DFT results

Crystal; Case; Theory; Remark; Molecular adsorption energy (negative if bound) [eV]
methylated a-SiO2 slab modeling SiOCH, bearing 2.8 Si-CH3 groups and 1.4 OH groups per nm²; "bis(ethylcyclopentadienyl)ruthenium adsorbed on a full inhibitor layer of acetic acid (bound by AcOH + OH* → C2H3O2* + H2O; 0.7 per nm²), supercell area of 1.45 nm²"; HSE06-D3(BJ)//r2SCAN+rVV10; "not checked against measurements; one patch of a glass that a learned potential made; the slab may have a lower form"; -0.80